Task: estimate the DFT-r2SCAN result for gold-197 Mössbauer spectra of Cu4AgAu (F-43m, No. 216).
Answer: quadrupole splitting (Au) 0.00 mm/s